DFT results

With r²SCAN + SOC, we obtain for In$_{2}$GeS$_{4}$ [No. 12] a valence spin splitting of 0.00 meV, a valence spin splitting coefficient α of 0.00 eV Å, a conduction spin splitting of 0.00 meV and a conduction spin splitting coefficient α of 0.00 eV Å. Calculations on C15H8ClNO2 [P-1] with r²SCAN + SOC yield a valence spin splitting of 0.00 meV, a valence spin splitting coefficient α of 0.00 eV Å, a conduction spin splitting of 0.00 meV and a conduction spin splitting coefficient α of 0.00 eV Å. Calculations on Sb$_{2}$(HPO$_{3}$)$_{3}$ [No. 2] with r²SCAN + SOC yield a valence spin splitting of 0.00 meV, a valence spin splitting coefficient α of 0.00 eV Å, a conduction spin splitting of 0.00 meV and a conduction spin splitting coefficient α of 0.00 eV Å. With r²SCAN + SOC, we obtain for C18H12 [C2/c] a valence spin splitting of 0.00 meV, a valence spin splitting coefficient α of 0.00 eV Å, a conduction spin splitting of 0.00 meV and a conduction spin splitting coefficient α of 0.00 eV Å. Calculations on K$_{3}$Y$_{3}$TeS$_{8}$ [No. 166] with r²SCAN + SOC yield a valence spin splitting of 0.00 meV, a valence spin splitting coefficient α of 0.00 eV Å, a conduction spin splitting of 0.00 meV and a conduction spin splitting coefficient α of 0.00 eV Å. With r²SCAN + SOC, we obtain for C$_{18}$H$_{17}$BrN$_{2}$O$_{2}$ [No. 4] a valence spin splitting of 0.00 meV and a conduction spin splitting of 0.00 meV. Calculations on C$_{6}$H$_{7}$NO$_{2}$S [No. 7] with r²SCAN + SOC yield a valence spin splitting of 0.00 meV and a conduction spin splitting of 0.00 meV. With r²SCAN + SOC, we obtain for Rb$_{2}$TeSe$_{4}$ [No. 12] a valence spin splitting of 0.00 meV, a valence spin splitting coefficient α of 0.00 eV Å, a conduction spin splitting of 0.00 meV and a conduction spin splitting coefficient α of 0.00 eV Å. Calculations on GaSbF$_{6}$ [No. 12] with r²SCAN + SOC yield a valence spin splitting of 0.00 meV, a valence spin splitting coefficient α of 0.00 eV Å, a conduction spin splitting of 0.00 meV and a conduction spin splitting coefficient α of 0.00 eV Å. Calculations on Ca5Sb3F [I4/mcm] with r²SCAN + SOC yield a valence spin splitting of 0.00 meV, a valence spin splitting coefficient α of 0.00 eV Å, a conduction spin splitting of 0.00 meV and a conduction spin splitting coefficient α of 0.00 eV Å. With r²SCAN + SOC, we obtain for ZrF4 [C2/c] a valence spin splitting of 0.00 meV, a valence spin splitting coefficient α of 0.00 eV Å, a conduction spin splitting of 0.00 meV and a conduction spin splitting coefficient α of 0.00 eV Å. Calculations on YBi2InO6 [P21/c] with r²SCAN + SOC yield a valence spin splitting of 0.00 meV, a valence spin splitting coefficient α of 0.00 eV Å, a conduction spin splitting of 0.00 meV and a conduction spin splitting coefficient α of 0.00 eV Å.